trigonal Tl2S (space group P-3m1) by rMS-RPBEl → theoretical smallest direct gap 0.649 eV [measured: Tl2S (R-3): band gap 1.0 eV (approximate)]